formula; space group; system; functional; result
AlPtCo; P3m1; cell parameters taken from CoPtNi; DFT-PBEsol; "mean nearest-neighbour (NN) spacing 2.464 angstrom; average Al-site bond length (12 nearest neighbors) 2.562 angstrom"
Cs2Cu2Br3Cl3; Fmm2; -; DFT-HSE06; calculated minimum direct band gap 0.266 eV